Calculations on an O atom (bonded to 3 In and 1 Zn; to 4 In and 1 Zn without the defect; 2.92 Å from the defect) at an O vacancy (charge +2; the missing O was bonded to 2 In and 2 Zn; nearest metals Zn at 2.2 Å, Zn at 2.7 Å, In at 2.9 Å, Ga at 3.1 Å and Ga at 3.1 Å) in amorphous In-Ga-Zn-O (In:Ga:Zn = 3:1:1) with r2SCAN meta-GGA (remark: such values missed their lab check; a learned potential made the glass) yield a ¹⁷O quadrupolar coupling constant C_Q of 2.53 MHz and an EFG tensor asymmetry of 0.73.